r²SCAN+rVV10 predicts that SiH3(NSi2H6) adsorbed on a full inhibitor layer of butanethiol (bound by BuSH → C4H9S* + ½ H2; 5.6 per nm²), less one molecule per cell, on bare TiN(100) (1.78 nm² cell) (remark: not checked against measurements; its electronic state is in doubt; the reference layer relaxed to a lower form) has a molecular E_ads, negative for exothermic adsorption of -0.38 eV.

HSE06-D3(BJ)//r²SCAN+rVV10 gives the reaction O-[C5H10F3Si]* + Hf(NMe2)4 → O-Hf(NMe2)3* + [C5H10F3Si]NMe2 (Hf(NMe2)4 = tetrakis(dimethylamido)hafnium) at a full inhibitor layer of (dimethylamino)dimethyl(3,3,3-trifluoropropyl)silane (bound by SiMe2(C2H4CF3)(NMe2) + H* → SiC5H10F3* + C2H7N; 1.7 per nm²), less one molecule per cell, on amorphous HfO2 surface bearing 6.7 OH groups per nm² (A = 1.19 nm² per cell) (remark: not checked against measurements; one patch of a glass that a learned potential made) a reaction energy before product desorption, relative to the separated reactants of -1.42 eV.

optB88-vdW//r²SCAN+rVV10 predicts that the reaction Ta(NMe2)5 → Ta(NMe2)4* + NMe2* (Ta(NMe2)5 = pentakis(dimethylamido)tantalum) at a full inhibitor layer of bis(dimethylamino)dimethylsilane (bound by SiMe2(NMe2)2 → SiC4H12N* + C2H6N*; 1.3 per nm²) on clean c-TaN(100), distorted (A = 1.54 nm² per cell) (remark: not checked against measurements; a product has no bond to the surface, and might desorb; its electronic state is in doubt; the ideal slab's distortion is peculiar to this cell) has a reaction energy before product desorption, relative to the separated reactants of -0.39 eV.

r²SCAN+rVV10 predicts that the reaction HfCp2Me2 → C12H15Hf* + H* (by C-H scission; HfCp2Me2 = bis(cyclopentadienyl)dimethylhafnium) on clean Mo(110) (A = 1.12 nm² per cell) (remark: not checked against measurements; other bonds change too) has a reaction energy before product desorption, relative to the separated reactants of -3.96 eV.

optB88-vdW//r²SCAN+rVV10 gives the reaction MoCl5 → MoCl4* + Cl* at a full inhibitor layer of butanethiol (bound by BuSH → C4H9S* + ½ H2; 5.4 per nm²), less one molecule per cell, on clean Pt(111) (A = 1.67 nm² per cell) (remark: not checked against measurements; the inhibitors move aside, over an unknown barrier) a reaction energy before product desorption, relative to the separated reactants of -1.58 eV.

rev-vdW-DF2//r²SCAN+rVV10 gives the reaction CoCp(CO)2 → Co(C5H5)(CO)* + CO* (CoCp(CO)2 = dicarbonyl(cyclopentadienyl)cobalt) at a full inhibitor layer of aniline (bound by aniline → C6H6N* + ½ H2; 2.0 per nm²), less one molecule per cell, on bare Co(0001) (1.47 nm² cell) (remark: not checked against measurements; from a constrained structure, not a true saddle) an E_TS relative to the separated reactants of -2.65 eV, a surface reaction barrier starting from the adsorbed state of 0.07 eV and a shift of the transition-state energy by the inhibitor, inhibited less uninhibited surface, each at its best site of -0.26 eV.

r²SCAN+rVV10 predicts that MoF6 adsorbed on rutile SnO2(110), hydroxylated (terminal OH: 4.7 nm⁻², bridging OH: 4.7 nm⁻²) (A = 1.29 nm² per cell) (remark: includes a surface proton's move; sensitive to the slab's thickness) has a shortest adsorbate–surface Mo–O distance (Mo of the adsorbate, O of the surface) of 1.78 Å, a shortest adsorbate–surface F–H distance (F of the adsorbate, H of the surface) of 1.38 Å, a largest Mo-F bond stretch on adsorption of 9 % and an adsorbate net charge from Bader analysis of -0.59 e.

r²SCAN+rVV10 gives tricarbonyl(trimethylenemethane)ruthenium adsorbed on a full inhibitor layer of phenylphosphonic acid (bound by PhPO3H2 + OH* → PC6H6O3* + H2O; 3.4 per nm²) on amorphous SiO2 surface bearing 4.1 OH groups per nm² (A = 1.45 nm² per cell) (remark: one patch of a glass that a learned potential made; the slab has a lower form) a smallest adsorbate–inhibitor H–H separation of 2.22 Å, a height of the precursor's Ru relative to the undisturbed layer's topmost non-H atom of 1.7 Å and an adsorbate net charge from Bader analysis of 0.00 e.

rev-vdW-DF2//r²SCAN+rVV10 predicts that the reaction Ru(tmm)(CO)3 → Ru(tmm)(CO)2* + CO (Ru(tmm)(CO)3 = tricarbonyl(trimethylenemethane)ruthenium) at a full inhibitor layer of aniline (bound by aniline → aniline*; 0.9 per nm²) on amorphous Al2O3 slab terminated by 7.2 F per nm² (A = 1.11 nm² per cell) (remark: not checked against measurements; an unconfirmed saddle; one patch of a glass that a learned potential made; the slab has a lower form) has an E_TS relative to the separated reactants of 1.24 eV, a surface reaction barrier starting from the adsorbed state of 1.79 eV and a shift of the transition-state energy by the inhibitor, inhibited less uninhibited surface, each at its best site of 0.55 eV.

RPBE//r²SCAN+rVV10 gives the reaction O-H* + HfCp(OMe)3 → O-Hf(OMe)3* + CpH (HfCp(OMe)3 = (cyclopentadienyl)trimethoxohafnium) on amorphous RuO2 film on Ru(0001) bearing 3.8 OH/nm² (model of the native oxide on Ru) (A = 1.57 nm² per cell) (remark: r2SCAN+rVV10 missed its lab check on barriers; its electronic state is in doubt; one patch of a glass that a learned potential made) an E_TS relative to the separated reactants of 1.71 eV.

transition-state theory on rev-vdW-DF2//r²SCAN+rVV10 gives the reaction HfCl4 → HfCl3* + Cl* at a full inhibitor layer of octylphosphonic acid (bound by OctPO3H2 → PC8H18O3* + ½ H2; 5.4 per nm²), less one molecule per cell, on bare W(110) (1.48 nm² cell, gas at 10 Pa) (remark: not checked against measurements; a structure isn't fully relaxed; an upper limit; from a constrained structure, not a true saddle; the reference layer relaxed to a lower form; the top may be a constrained point on the way into the layer; the true top may be higher; with estimated vibrations) an Arrhenius activation energy of the surface reaction starting from the adsorbed state at 250 °C of 2.13 eV, a lg(k/s⁻¹) for the reaction starting from the adsorbed state, 250 °C of -8.9 and a log10 of the reaction probability per surface collision at 250 °C of -23.1.

r²SCAN+rVV10 predicts that the reaction O-H* + Hf(NMe2)4 → O-Hf(NMe2)3* + HNMe2 (Hf(NMe2)4 = tetrakis(dimethylamido)hafnium) at a full inhibitor layer of (dimethylamino)trimethylsilane (bound by SiMe3(NMe2) + H* → SiC3H9* + C2H7N; 3.3 per nm²), less one molecule per cell, on Si0.5Ge0.5(100) with OH on each dimer's Si and H on its Ge, on alternate sides of the row (A = 1.22 nm² per cell) (remark: not checked against measurements; one random arrangement of the alloy) has a reaction energy before product desorption, relative to the separated reactants of -1.24 eV and a ΔE, separated reactants → separated products of -1.31 eV.

rev-vdW-DF2//r²SCAN+rVV10 predicts that the reaction Ru(EtCp)* + H2 → RuH(EtCp)* + H* (with that H on an atom that held the fragment) on amorphous MoO3 with 4.1 OH per nm² (a model of molybdenum's native oxide), carrying the product of O-H* + Ru(EtCp)(dmpd) → O-Ru(EtCp)* + Hdmpd (A = 1.46 nm² per cell) (remark: not checked against measurements; one patch of a glass that a learned potential made; the precursor's own reaction is doubtful) has a reaction energy before product desorption, relative to the separated reactants of -0.23 eV.

transition-state theory on r²SCAN+rVV10 predicts that the reaction O-H* + Mo(NtBu)2(NMe2)2 → O-Mo(NtBu)(NHtBu)(NMe2)2* (Mo(NtBu)2(NMe2)2 = bis(tert-butylimido)bis(dimethylamido)molybdenum) on native cobalt oxide, modelled as wurtzite CoO(0001) with 5.7 bridging OH/nm² (at a gas pressure of 10 Pa, in a 1.40 nm² simulation cell) (remark: this method missed its lab check on sticking probabilities; with estimated vibrations) has a base-10 logarithm of the Arrhenius A factor for reaction from the adsorbed precursor state in s⁻¹ at 250 °C of 12.7 and a lg(k/s⁻¹) for the reaction starting from the adsorbed state, 250 °C of 9.7.

transition-state theory on rev-vdW-DF2//r²SCAN+rVV10 predicts that the reaction [C8H18O3P]H* + Ru(EtCp)2 → [C8H18O3P]Ru(EtCp)* + EtCpH (Ru(EtCp)2 = bis(ethylcyclopentadienyl)ruthenium) at a full inhibitor layer of octylphosphonic acid (bound by OctPO3H2 → PC8H18O3* + ½ H2; 5.7 per nm²) on bare Ru(0001) (1.57 nm² cell, gas at 10 Pa) (remark: not checked against measurements; a lower path may exist; an inhibitor lifts off the surface, over an unknown barrier; from a constrained structure, not a true saddle; with estimated vibrations) has an Arrhenius activation energy of the surface reaction starting from the adsorbed state at 250 °C of 11.85 eV, a lg(k/s⁻¹) for the reaction starting from the adsorbed state, 250 °C of -101.3 and a log10 of the reaction probability per surface collision at 250 °C of -116.2.

optB88-vdW//r²SCAN+rVV10 predicts that the reaction C4H10O3P* + H2O → BuPO3H2 + OH* at a full inhibitor layer of butylphosphonic acid (bound by BuPO3H2 + OH* → PC4H10O3* + H2O; 1.4 per nm²) on amorphous WO3 with 4.1 OH per nm² (a model of tungsten's native oxide) (1.46 nm² cell) (remark: r2SCAN+rVV10 missed its lab check on layers' densities and losses; one patch of a glass that a learned potential made) has a reaction energy before product desorption, relative to the separated reactants of -0.04 eV, a ΔE, separated reactants → separated products of 1.39 eV and an energy cost of desorbing the volatile by-product of 1.42 eV.

HSE06-D3(BJ)//r²SCAN+rVV10 predicts that the reaction O-H* + HfCl4 → O-HfCl3* + HCl at a full inhibitor layer of (dimethylamino)trimethylsilane (bound by SiMe3(NMe2) + H* → SiC3H9* + C2H7N; 3.4 per nm²), less one molecule per cell, on Si(100)-(2×1):OH,H (one pair per dimer, OH confined to one side of the dimer row) (A = 1.18 nm² per cell) (remark: not checked against measurements; from a constrained structure, not a true saddle) has an E_TS relative to the separated reactants of -0.07 eV, a surface reaction barrier starting from the adsorbed state of 1.07 eV and a shift of the transition-state energy by the inhibitor, inhibited less uninhibited surface, each at its best site of 0.56 eV.

ωB97M-V//r²SCAN+rVV10 predicts that the reaction N-H* + Mo(PhEt)2 → N-Mo(PhEt)(PhEt·H)* (Mo(PhEt)2 = bis(ethylbenzene)molybdenum) on amorphous Si2N2O with surface coverages of 1.7 nm⁻² for NH2, 3.4 nm⁻² for OH and 3.4 nm⁻² for NH (A = 1.18 nm² per cell) (remark: not checked against measurements; its edge-sharing tetrahedra may be unusually reactive; one patch of a glass that a learned potential made; the slab has a lower form) has a reaction energy before product desorption, relative to the separated reactants of 1.03 eV.

transition-state theory on ωB97M-V//r²SCAN+rVV10 predicts that H2 adsorbed on AlN(0001), with NH2 on three in four of the top Al atoms and NH3 on the rest, carrying the product of RuCpEt(CO)2 → Ru(C5H5)Et(CO)* + CO (A = 1.00 nm² per cell) (remark: not checked against measurements; the polar slab has an unscreened field; the precursor's own reaction is doubtful) has an Arrhenius parameter E_a of molecular desorption at 250 °C of 0.01 eV, a log10 of the rate coefficient for molecular desorption in s⁻¹ at 150 °C of 12.2, a log10 of the rate coefficient for molecular desorption in s⁻¹ at 250 °C of 12.2, a log10 of the rate coefficient for molecular desorption in s⁻¹ at 350 °C of 12.2 and a log10 of the rate coefficient for molecular desorption in s⁻¹ at 450 °C of 12.2.

RPBE//r²SCAN+rVV10 gives the reaction C2H5O* → C2H4O + H* at a full inhibitor layer of ethanol (bound by EtOH → C2H5O* + H*; 5.1 per nm²) on bare C54-TiSi2(001) (1.57 nm² cell) (remark: r2SCAN+rVV10 missed its lab check on layers' densities and losses; the slab has a lower form) a ΔE_rxn (adsorbed products) of 1.98 eV, a reaction energy after desorption of the gaseous product of 1.44 eV and an energy cost of desorbing the volatile by-product of -0.54 eV.

transition-state theory on rev-vdW-DF2//r²SCAN+rVV10 gives the reaction O-H* + HfCp(NMe2)3 → O-Hf(C5H5)(NMe2)2* + HNMe2 (HfCp(NMe2)3 = (cyclopentadienyl)tris(dimethylamido)hafnium) on hydroxylated (0001) surface of hexagonal La2O3 with 10.0 OH groups per nm² (at a gas pressure of 10 Pa, in a 1.20 nm² simulation cell) (remark: this method missed its lab check on sticking probabilities; includes a rearrangement of the surface; the slab has a lower form; the surface has many forms, and lower ones may exist) an Arrhenius activation energy of the surface reaction starting from the adsorbed state at 250 °C of 0.19 eV and a lg(k/s⁻¹) for the reaction starting from the adsorbed state, 250 °C of 11.7.

rev-vdW-DF2//r²SCAN+rVV10 gives the reaction MoO2Cl2 → MoOCl2* + O* on Cu(100), with half a layer of Cl in fourfold hollows (c(2×2)) (1.01 nm² cell) (remark: not checked against measurements) a reaction energy before product desorption, relative to the separated reactants of 1.76 eV.

HSE06-D3(BJ)//r²SCAN+rVV10 gives H2 adsorbed on Cu2O(100) with 5.6 bridging OH per nm² (a model of copper's native oxide), carrying the product of O-H* + CoCp2 → O-Co(C5H5)* + CpH (A = 1.43 nm² per cell) (remark: not checked against measurements; a bond of the adsorbed molecule is much longer than in the gas; the precursor's own reaction is doubtful) a molecular E_ads, negative for exothermic adsorption of 0.40 eV.

transition-state theory on HSE06-D3(BJ)//r²SCAN+rVV10 gives the reaction O-H* + Ru(PhEt)(Et-chd) → O-Ru(Et-chd)(PhEt·H)* (Ru(PhEt)(Et-chd) = (1-ethyl-1,4-cyclohexadiene)(ethylbenzene)ruthenium) on amorphous InGaZnO4 with 6.9 OH per nm² (1.16 nm² cell, gas at 10 Pa) (remark: r2SCAN+rVV10 missed its lab check on sticking probabilities; a higher saddle may lie on the way; a lower path may exist; an unconfirmed saddle; crowded by its periodic images; from a constrained structure, not a true saddle; one patch of a glass that a learned potential made; the slab has a lower form; with estimated vibrations) a lg(k/s⁻¹) for the reaction starting from the adsorbed state, 250 °C of -2.4.

transition-state theory on r²SCAN+rVV10 predicts that tricarbonyl(cycloheptatriene)molybdenum adsorbed on hydroxylated monoclinic ZrO2(-111), with 4.5 bridging OH per nm² (1.33 nm² cell) (remark: not checked against measurements; a lower, reacted state exists; includes a rearrangement of the surface) has an Arrhenius parameter E_a of molecular desorption at 250 °C of 1.02 eV, a base-10 logarithm of the Arrhenius A factor for non-dissociative desorption in s⁻¹ at 250 °C of 18.6, a log10 of the rate coefficient for molecular desorption in s⁻¹ at 150 °C of 6.4, a log10 of the rate coefficient for molecular desorption in s⁻¹ at 250 °C of 8.7, a log10 of the rate coefficient for molecular desorption in s⁻¹ at 350 °C of 10.3 and a log10 of the rate coefficient for molecular desorption in s⁻¹ at 450 °C of 11.4.

r²SCAN+rVV10 gives the reaction [C6H5N]H* + Hf(NMe2)4 → [C6H5N]Hf(NMe2)3* + HNMe2 (Hf(NMe2)4 = tetrakis(dimethylamido)hafnium) at a full inhibitor layer of aniline (bound by aniline → C6H6N* + ½ H2; 3.0 per nm²) on clean Rh(111) (A = 0.99 nm² per cell) (remark: not checked against measurements; r2SCAN+rVV10's magnetism here may be an artefact) an E_TS relative to the separated reactants of -0.25 eV, a surface reaction barrier starting from the adsorbed state of 0.86 eV, a reaction energy before product desorption, relative to the separated reactants of -1.01 eV and a ΔE, separated reactants → separated products of -0.29 eV.